Simulation summary

| crystal | space group | case | method | remark | formation energy [eV] |
|---|---|---|---|---|---|
| Sn3Se2Te | P-3m1 | neutral tin-on-tellurium antisite, 24-atom supercell, elemental reference states | WC | doubtful: it includes the strain energy of another functional's geometry | 1.38 |
| Si3Ge7 | R3m | neutral silicon-site vacancy (site 3 of 3), Si-rich limit, 40-atom supercell | DFT-PBEsol | doubtful | 2.02 |
| rutile TiO2 | - | neutral oxygen-site vacancy, O-rich limit, 48-atom supercell | MACE-MPA-0 (machine-learned potential) | - | 4.04 |
| MgCu2-type ZrW2 | - | neutral tungsten-site vacancy, W-rich limit, 24-atom supercell | PET-OMAD-S (machine-learned potential) | - | 3.61 |
| scandium indium nitride (ScInN2) | Pmm2 | neutral scandium-site vacancy (site 1 of 3), 24-atom supercell, elemental reference states | MACE-MPA-0 (machine-learned potential) | - | 6.82 |
| Ni2Si | Pnma | neutral Ni-on-Si antisite, 24-atom cell, Si-rich | PET-OMat-S (machine-learned potential) | - | 2.59 |
| Hg2Zn3S5 | P1 | neutral Hg-on-S antisite (site 2 of 5), 30-atom cell, from the pure elements | DFT-PBEsol | - | 3.99 |
| magnesium zinc oxide (MgZn3O4) | Pm | neutral magnesium-site vacancy, 32-atom supercell, elemental reference states | PBEsol+D3(BJ) | doubtful: it includes the strain energy of another functional's geometry | 8.97 |